Calculated properties

PBE0-D3(BJ)//ωB97X-D3(BJ) predicts that gaseous SF5 (name: sulfur pentafluoride) has an adiabatic ionization energy of 9.74 eV.

PBE0-D3(BJ)//ωB97X-D3(BJ) gives gaseous Zn(tBu)2 (name: bis(tert-butyl)zinc) (remark: not checked against measurements) an adiabatic ionization energy of 7.04 eV.